Computed values

| Crystal | Symmetry | Case | Functional | Remark | Result |
|---|---|---|---|---|---|
| ZrC | Fm-3m, No. 225 | cobalt diffusing interstitially | r2SCAN | - | net atomic charge of Co from Bader analysis, lowest-energy state 0.25 e; Co magnetic moment in the lowest-energy configuration 1.45 μB; relaxation volume Ω_rel of the lowest-energy state 15.9 Å³; shortest Co-C distance in the lowest-energy state 2.02 Å; shortest Co-Zr distance in the lowest-energy state 2.32 Å |
| WSi2 | I4/mmm, No. 139 | vanadium diffusing interstitially | r2SCAN | not checked against measurements; may not be converged with the cell's size | transition-state solution energy of V, highest saddle, vs. elemental bulk V 7.52 eV |
| GaSb (space group F-43m) doped with 5.5×10²⁰ cm⁻³ Al occupying 3.12% of the Ga sublattice | - | neutral dopant repeated periodically, cell clamped at the dopant-free r2SCAN+rVV10 lattice, SO coupling ignored | LAK on r2SCAN geometries | not checked against measurements | L-valley energy relative to the conduction band minimum in the undoped host 0.126 eV; Δ(E_L − E_c) of the L conduction valley on doping -0.021 eV; undoped-host conduction valley offset from the CBM at 0.81 along Γ→X 0.455 eV; dopant-induced change in the offset from the band edge of the conduction valley at 0.81 of the Γ–X line -0.037 eV |
| Re_Hf in a-Hf41Si11N48 | - | mean value over the sites sampled | r2SCAN | not checked against measurements; a learned potential made the glass; some hops don't start from their lowest state; sites were chosen for an easy hop of the host's atom | binding energy to a neighboring Hf vacancy (positive = attractive) -0.59 eV |